{"formula": "Cs₂ThI₄Br₂", "sg": "I4/mmm", "xc": "PBEsol", "formation energy [eV per atom]": -1.74}
{"formula": "Cd2HgSe2Te", "sg": "Imm2", "xc": "r2SCAN", "formation energy [eV per atom]": -0.54}
{"formula": "Co₂NiPtB₄", "sg": "Cm", "xc": "PET-OMat-S (machine-learned potential)", "formation energy [eV per atom]": -0.17}
{"formula": "Zr₂InAl", "sg": "I4/mmm", "xc": "optPBE-vdW", "remark": "doubtful: it includes the strain energy of another functional's geometry", "formation energy [eV per atom]": -0.35}